First-principles data

- bixbyite In2O3 (space group Ia-3), Al_In, In site, CN = 6 (O), d_avg = 2.19 Å, M = 1 μB (q = +1), 0 μB (q = 0), metastable at q = 0: DFT (r2SCAN) (remark: the host also self-traps holes; such energies were too low in their lab check) vertical excitation energy from the VBM to the defect level, initial charge state +1 1.11 eV
- monoclinic HfO2, N_O, O site, CN = 3 (Hf), d_avg = 2.08 Å, M = 0 μB (q = +3), 1 μB (q = +2), metastable at q = +3: HISS (remark: one charge is never the lowest (negative U); a lower electronic state was found; the host also self-traps holes; such values missed their lab check) vertical excitation energy from the VBM to the defect level, initial charge state +3 2.41 eV